| crystal | space group | theory | volume [Å³ per atom] |
|---|---|---|---|
| At3CsK2 | P-3m1, #164 | r2SCAN+rVV10 | 50.5 |
| AsRhZr | F-43m, #216 | HSE06 hybrid DFT | 18.4 |
| Rb3AsS4 | I-43m | MACE-MPA-0+D3(BJ) (machine-learned potential) | 31.2 |
| Ba2Pt2Al | R-3m | PET-MAD-S 1.6 (machine-learned potential) | 34.7 |
| Al8Co3Pt2Rh | Cm, #8 | r2SCAN meta-GGA | 13.8 |
| GeO8TiZr2 | Cmmm, #65 | rigid-ion Morse (force field) | 11.3 |
| HC2N3 | Cmc21, #36 | DFT (PBEsol) | 5.7 |
| CoIr12Ni2 | I4/m, #87 | PET-OMat-S (machine-learned potential) | 13.8 |